Simulation summary

compound; case; theory; remark; intensity-weighted band centre (harmonic) [cm-1]
hydroxylated (101) face of α-cristobalite SiO2 with 4.9 OH nm⁻² present as single silanols; "band of the rock of CH3 bonded to C (the 2nd highest in wavenumber of 5 such; 2 modes per cell) at the reacting site after the step O-HfCl3* + tBuOH → O-HfCl2(OtBu)* + HCl (earlier: HfCl4 binds at O-H and loses Cl as HCl), in-plane cell area of 1.6 nm²"; PBEsol; "such values missed their lab check in r2SCAN+rVV10; the product may have lower forms"; 1001